| Crystal | Method | Result |
|---|---|---|
| interfacial Si hopping in Si(111)/SiO$_2$ (model A, entry 18, path Si(0)-Si(+1)-O, Si-Si = 2.39 Å, Si-O-Si = 135 deg, strain = -2.0%) | HSE06 (VASP, on relaxed structures, arrangements: 3, mesh: 4, test path: True) | formation energy referenced to the atom in crystalline Si 3.53 eV; hopping barrier 0.352 eV |
| Mo Σ3(112) with C_i at each of GB sites 1 and 2 (2× cell) | PET-MAD (a learned potential) | segregation energy normalised per defect -1.29 eV; excess volume per unit grain boundary area 0.544 Å |
| single S atom hopping along the O–Si⁴⁺–O linkage around site no. 21 (θ(Si–O–Si) = 150°, 141°) at the model B Si(001)–SiO$_2$ interface subjected to -1.5% strain | PET-MAD (a learned potential) | hop reaction energy (E$_{FS}$ − E$_{IS}$) -0.748 eV; hopping barrier 0.595 eV |
| single Be atom hopping along the O–Si⁴⁺–O linkage around site no. 9 (θ(Si–O–Si) = 137°, 151°) at the model B Si(001)–SiO$_2$ interface subjected to +5.0% strain | PET-MAD (a learned potential) | hop reaction energy (E$_{FS}$ − E$_{IS}$) -0.840 eV; hopping barrier 1.12 eV |
| boron diffusion step along Si³⁺-O-Ge, with germanium in place of Si⁴⁺, at a rough interface between (001) silicon and SiO$_2$ strained by +0.4% (crossing 28, Si-O-Si bond angle of 163°) | PET-MAD (a learned potential) | hop reaction energy (E$_{FS}$ − E$_{IS}$) -0.846 eV; hopping barrier 1.38 eV |
| Ga-on-Si defect in atomic layer 3 (site 1, next to 4 Si atoms) of the Si/amorphous Ti$_{0.50}$Si$_{0.50}$ junction, sample 14 | r2SCAN (VASP, relaxed) | impurity segregation energy from the bulk -1.26 eV; shift in the Schottky barrier for electrons 0.359 eV; dopant-induced volume change ΔV 5.18 Å3 |
| Xe jump along Si(0)-Si(+1)-O (entry 5, Si-Si distance 2.38 Å, Si-O-Si angle 124°) in model A of the Si(111)-SiO$_2$ interface strained by -2.4% | PET-MAD (a learned potential) | formation energy referenced to the atom in crystalline Si -1.77 eV; hop reaction energy (E$_{FS}$ − E$_{IS}$) -5.04 eV |
| Sn_Si in the film at the a-Ti$_{0.62}$Si$_{0.38}$/Si interface (sample 2, site 8, neighbors: 8 Ti, 1 Si) | r2SCAN (VASP, relaxed, spin orbit: False) | impurity segregation energy from the bulk 0.788 eV; shift in the Schottky barrier for electrons 0.0396 eV; dopant-induced volume change ΔV 4.58 Å3 |
| Se for Ge in plane 3 (site 3, with 1 Ti, 1 Ge and 2 Si as neighbours) at a contact of amorphous Ti0.62(Si,Ge)0.38 on Si0.5Ge0.5, sample 3 | PET-MAD (a learned potential, unrelaxed) | impurity segregation energy from the bulk -1.51 eV |
| arsenic diffusion via O–Si⁴⁺–O around site 25 of the rough SiO$_2$/Si(001) interface (∠Si–O–Si = 146° and 135°) | PET-MAD (a learned potential) | formation energy referenced to the atom in crystalline Si 4.70 eV; hop reaction energy (E$_{FS}$ − E$_{IS}$) -0.836 eV |
| (10$\bar{1}$1) grain boundary in ruthenium modeled in a 2-fold cell with sulfur occupying interstice 1 and replacing the host atom at the compressed site | PET-MAD (a learned potential) | segregation energy normalised per defect -0.333 eV; interfacial energy of the grain boundary -0.00672 J/m2; excess volume per unit grain boundary area 1.17 Å |
| oxygen on a monolayer of Os on Ir on Ag(111) | the mean of r2SCAN and BEEF-vdW | adsorption energy of oxygen at a coverage of 1/4 ML -3.38 eV; O adsorption energy (θ = 1/4 → 1/2 ML) -2.45 eV; energy of adsorption of additional oxygen from 1/2 up to 1 monolayer coverage -1.92 eV; Δφ(θ = 1/4 ML) 0.06 eV; ν$_⊥$(O) at 1/4 ML 436 cm-1; E(swapped) − E(unswapped) for the top two layers under oxygen 0.46 eV/atom |
| Al-for-Ge substitution at site 4 in plane 3 of the a-Ti$_{0.33}$(Si,Ge)0.67-on-Si$_{0.5}$Ge$_{0.5}$ contact (coordination 1 Ti + 1 Ge + 3 Si, sample 4) | PET-MAD (a learned potential, unrelaxed) | impurity segregation energy from the bulk -0.182 eV |
| oxygen on +3%-strained Ir_ML/Ag(111) | BEEF-vdW (Quantum ESPRESSO) | adsorption energy of oxygen at a coverage of 1/4 ML -3.53 eV; O adsorption energy (θ = 1/4 → 1/2 ML) -2.02 eV; energy of adsorption of additional oxygen from 1/2 up to 1 monolayer coverage -1.61 eV; Δφ(θ = 1/4 ML) -0.27 eV; ν$_⊥$(O) at 1/4 ML 271 cm-1 |
| Σ27(552) grain boundary in Mo with O in hole 1 and its roomy atom taken out and S for its tight atom | PET-MAD (a learned potential) | segregation energy normalised per defect -1.99 eV; excess volume per unit grain boundary area 1.10 Å |
| In-on-Si defect in atomic layer 2 (site 2, next to 4 Si atoms) of the Si/amorphous Ti$_{0.33}$Si$_{0.67}$ junction, sample 4 | HSE06 + SOC | impurity segregation energy from the bulk -0.857 eV; shift in the Schottky barrier for electrons 0.292 eV |